At the the study of doping limits (r²SCAN+rVV10, against HSE06's band edges) level, Al2Ga2ZnMgTe2Se6 (Cmm2) shows a n-type doping limit below the conduction-band bottom of 0.66 eV, a p-type doping limit above the valence-band top of 0.17 eV and a lower doping limit of 0.17 eV. At the DFT-r2SCAN level, Ga4Cd2Y3Ge2(0001) (P-3m1) shows a surface energy of 0.72 J/m². At the r²SCAN+rVV10 level, ReVHf2Cr2O16 (P-1) shows a volume of 15.8 Å³ per atom. According to r²SCAN+rVV10, the (120) surface plane of Cs3SbS4 (cesium thioantimonate(V)) (Pnma) (remark: perhaps lowered by a distortion) has a surface energy of 0.29 J/m². According to DFT-r2SCAN, Cu4CaP2 (P4_2/mnm) has a shear modulus of 61 GPa and a Young's modulus of 156 GPa. According to HSEsol, Sn13BiPTe13 (R3) (remark: without spin-orbit coupling) has a calculated band gap of 0.30 eV. At the r²SCAN+U level, VPbO4 (C2/c) (element: O) shows an energy of a vacancy of O in a face of 2.20 eV. At the DFT-r2SCAN level, Nb12LiC9S6 (P-31m) shows a share of the equilibrium shape on its main form of face of 75 %, a flatness of the equilibrium shape of 6.48, an elongation of the equilibrium shape of 1 and a sphericity of the equilibrium shape of 0.54. At the the study of adsorption in HSE06 (starting from r²SCAN's structures) level, Hg2Os2Zr3(001) (P4/mmm) shows an adsorption energy of H by HSE06 of 0.56 eV. According to DFT-r2SCAN, UZnAsN (R-3m) has a largest atomic moment of 1.61 μB, a magnetisation of 0.33 T and a lead of parallel spins over the best other order of 6 meV per magnetic atom. According to DFT-r2SCAN, RbMo2O4 (P21/m) has a formation energy of -2.06 eV per atom. At the r²SCAN+rVV10 level, PbCaTe2(103) (I4_1/amd) shows a surface energy of 0.52 J/m². According to DFT-r2SCAN, NbTa (P4_2/mmc) has a formation energy of 0.04 eV per atom. At the HSEsol level, TcBeZn6Hg10O18 (P1) shows a calculated least direct gap of 2.31 eV, a density of 8.24 g/cm³ and an energy above competing phases of 207 meV/atom. According to DD-r²SCANH with spin-orbit coupling, NbCuRb2Te4 (Fddd) has a calculated band gap of 1.53 eV. At the r²SCAN+rVV10 level, Rb3VSe3S (Pnma) shows a density of 3.72 g/cm³, an energy above competing phases of -8 meV/atom and a cohesive energy of 3.64 eV/atom. According to r²SCAN+rVV10, HfBaSe3 (Cmcm) has a density of 6.80 g/cm³, an energy above competing phases of 36 meV/atom and a cohesive energy of 5.31 eV/atom. At the DFT-HSE06 level, MgCa5O6 (P-3m1) shows a calculated least direct gap of 5.91 eV. At the DFT-r2SCAN level, Zn2Ta2N(0001) (P-3m1) shows a surface energy of 1.37 J/m². According to DFT-r2SCAN, Hf3MgN (Cmcm) has a magnetic moment of 0.00 μB per atom. At the r²SCAN+rVV10 level, Be2TeSe (Pca2_1) shows a magnetic moment of 0.00 μB per atom. At the r²SCAN+rVV10 level, alpha-gallium oxide hydroxide(010) shows a semilocal ionisation energy of 7.90 eV and a semilocal electron affinity of 3.53 eV. At the DFT-r2SCAN level, AlSiCN (Pmm2) shows a shear modulus of 162 GPa and a Young's modulus of 390 GPa. According to G0W0 from r²SCAN, Rb2Si4O9 (P6_3/m) has a calculated excess of the least direct gap over the band gap by G0W0, before the exciton of 0.38 eV. According to DFT-r2SCAN, the (111) surface of BaIn2O4 (Pnma) has a surface energy of 1.13 J/m². According to r²SCANh, Sn8CuSr7O24 (P4mm) (remark: the magnetic order is undecided) has a magnetic moment of 0.03 μB per atom. At the DFT-r2SCAN level, L12 yttrium trialuminide(111) shows a surface energy of 1.28 J/m². At the DFT-r2SCAN level, ZnS (zinc monosulfide) (Pa-3) shows a formation energy of -0.83 eV per atom. Experimentally, ZnS (β, F-43m) has a formation enthalpy of -203 kJ/mol. At the DFT-r2SCAN level, Al4Ga2O9 (P-3c1) shows a density of 4.88 g/cm³, an energy above competing phases of 14 meV/atom and a cohesive energy of 5.93 eV/atom. At the r²SCAN+U level, BaMnS2O8 (P321) shows a formation energy of -2.18 eV per atom. According to DFT-r2SCAN, AlVSi10C12 (P-42m) has a formation energy of -0.22 eV per atom. According to DFT-r2SCAN, Re6Hf2Y (I4_1/amd) has a bulk modulus of 252 GPa.